According to r2SCAN, Ba₂SrB₆O₁₂ (space group R3̄c, rhombohedral) (300 K) has a four phonon percent of heat carrying phonons scattering of 7 and a tunnelling percent of conductivity of 12.
At the r2SCAN+U level, bartelkeite (PbFeGe₃O₇(OH)₂·H₂O) (300 K) shows a four phonon percent of heat carrying phonons scattering of 8 and a tunnelling percent of conductivity of 19.
According to r2SCAN, Sr₂(CN₂)F₂ (space group P3̄m1, trigonal) (300 K) has a four phonon percent of heat carrying phonons scattering of 8 and a tunnelling percent of conductivity of 3.
According to r2SCAN, high-barium disilicate (300 K) has a four phonon percent of heat carrying phonons scattering of 6 and a tunnelling percent of conductivity of 35.
At the r2SCAN level, Na2Se2O7 (space group P-1) (at 300 K) shows a four phonon percent of heat carrying phonons scattering of 14 and a tunnelling percent of conductivity of 30.
According to r2SCAN, Pr(SO₄)(OH) (space group P2₁/c, monoclinic) (300 K) has a four phonon percent of heat carrying phonons scattering of 8 and a tunnelling percent of conductivity of 13.
At the r2SCAN level, BeAlSiO₄(OH) (space group P2₁/c, monoclinic) (300 K) shows a four phonon percent of heat carrying phonons scattering of 3 and a tunnelling percent of conductivity of 2.
At the r2SCAN level, CsZn₂(BO₃)Cl₂ (space group R32, rhombohedral) (300 K) shows a four phonon percent of heat carrying phonons scattering of 18 and a tunnelling percent of conductivity of 16.
At the r2SCAN level, thenardite (Na2SO4) (space group Fddd) (at 300 K) shows a four phonon percent of heat carrying phonons scattering of 18 and a tunnelling percent of conductivity of 20.
According to r2SCAN, NaZnHSe (space group R3̄m, rhombohedral) (300 K) has a four phonon percent of heat carrying phonons scattering of 11 and a tunnelling percent of conductivity of 7.
According to r2SCAN+U, RbCr(SO₄)₂ (space group P3̄, trigonal) (300 K) has a four phonon percent of heat carrying phonons scattering of 15 and a tunnelling percent of conductivity of 9.
According to r2SCAN, Mg₃Si₉B₃₆C (space group R3m, rhombohedral) (600 K) has a four phonon percent of heat carrying phonons scattering of 39 and a tunnelling percent of conductivity of 57.
At the r2SCAN level, KScH₂As₂O₈ (space group C2/c, monoclinic) (300 K) shows a four phonon percent of heat carrying phonons scattering of 14 and a tunnelling percent of conductivity of 38.
According to r2SCAN, Li2CN2 (space group I4/mmm) (at 300 K) has a four phonon percent of heat carrying phonons scattering of 12 and a tunnelling percent of conductivity of 1.
According to r2SCAN, BaPd(PO₄)₂ (space group C2/m, monoclinic) (300 K) has a four phonon percent of heat carrying phonons scattering of 11 and a tunnelling percent of conductivity of 9.
According to r2SCAN, KZnB₃O₆ (space group P1̄, triclinic) (300 K) has a four phonon percent of heat carrying phonons scattering of 7 and a tunnelling percent of conductivity of 12.
At the r2SCAN+U level, Y3Al3Cr2O12 (space group Ia-3d) (at 300 K) shows a four phonon percent of heat carrying phonons scattering of 2 and a tunnelling percent of conductivity of 11.
According to r2SCAN, huntite CaMg₃(CO₃)₄ (600 K) has a four phonon percent of heat carrying phonons scattering of 29 and a tunnelling percent of conductivity of 35.
At the r2SCAN level, K2MgMo2O8·2H2O (space group P-1) (at 300 K) shows a four phonon percent of heat carrying phonons scattering of 11 and a tunnelling percent of conductivity of 18.
At the r2SCAN level, Ca₆Co(CN₂)₂N₃ (space group P2₁2₁2, orthorhombic) (600 K) shows a four phonon percent of heat carrying phonons scattering of 11.
At the r2SCAN level, t-CPPD (Ca₂P₂O₇·2H₂O) (300 K) shows a four phonon percent of heat carrying phonons scattering of 7 and a tunnelling percent of conductivity of 23.
According to r2SCAN, BaGa₂SiO₆ (space group C2/c, monoclinic) (300 K) has a four phonon percent of heat carrying phonons scattering of 16 and a tunnelling percent of conductivity of 22.
According to r2SCAN, Rb3V5O14 (space group P31m) (at 300 K) has a four phonon percent of heat carrying phonons scattering of 15 and a tunnelling percent of conductivity of 47.
At the r2SCAN+U level, Rb₂Ni(H₂P₂O₇)₂·2H₂O (space group P1̄, triclinic) (300 K) shows a four phonon percent of heat carrying phonons scattering of 14 and a tunnelling percent of conductivity of 39.